Simulation summary

adsorbate-free Si(001)-(2x1), band of the antisymmetric Si-Cl stretch of Cl bonded to Si (one mode per cell) at the reacting site after the step SiH2Cl2(g) → SiHCl2* + H* (at the two atoms of one dimer (bare Ge and bare Ge)), 2.4 nm² supercell / DFT (PBEsol) (remark: not checked against measurements; the product may have lower forms; rough, from few k-points) / IR band intensity per simulation cell (sum over both field directions parallel to the surface) 110 km/mol
α-cristobalite SiO<sub>2</sub>(101) with a single-silanol density of 4.9 nm⁻², band of the Hf-N stretch of N bonded to two C and Hf (mixed with the rock of CH3 bonded to C; skeletal bend at N bonded to two C and Hf; the highest in wavenumber of 3 such; one mode per cell) at the reacting site after the step O-H* + Hf(NEtMe)4 → O-Hf(NEtMe)3* + HNEtMe, 1.6 nm² supercell / r²SCAN+rVV10 (remark: not checked against measurements; the product may have lower forms) / infrared band strength per cell for out-of-plane polarisation 2.2 km/mol